Simulation summary

Within r2SCAN+rVV10, NaIn2UBr8 in P2/m is found to have a formation energy from the elements of -1.23 eV/atom.

La2Sn in Pnma was studied in r2SCAN, where its formation energy from the elements equals -0.74 eV/atom.

ordered Zn4As2.5P0.5 in F-43m was studied in r2SCAN, where its formation energy from the elements equals -0.14 eV/atom.

C6H12PON3 in R3m was studied in r2SCAN+rVV10, where its formation energy from the elements equals -0.19 eV/atom.

Within r2SCAN, ordered W0.5Mo0.5Ni2 in Pmmm is found to have a formation energy from the elements of -0.04 eV/atom.

BiCuSe3 in C2/m was studied in r2SCAN+rVV10, where its formation energy from the elements equals -0.16 eV/atom.

Within r2SCAN+rVV10, Tl2Cu2Hf3Se8 in C2/m is found to have a formation energy from the elements of -1.11 eV/atom.

Within r2SCAN, Rb2BaPu3O12 in R-3m is found to have a formation energy from the elements of -2.58 eV/atom.

Within r2SCAN, Zr4Co3Cu in Pmm2 is found to have a formation energy from the elements of -0.21 eV/atom.

Cd2AsCl in Pmma was studied in r2SCAN+rVV10, where its formation energy from the elements equals -0.59 eV/atom.

Within r2SCAN+rVV10, C26H24N6O4 in P-1 is found to have a formation energy from the elements of -0.12 eV/atom.

Cm3P2S in Immm was studied in r2SCAN, where its formation energy from the elements equals -1.89 eV/atom.